First-principles data

CaZn5 (P6/mmm)
functional: PBEsol
remark: doubtful
density of states within about 0.4 eV of the Fermi energy: 0.339 states/eV per atom

L11 PtCu
functional: PBE
average volume per atom: 14.0 Å3/atom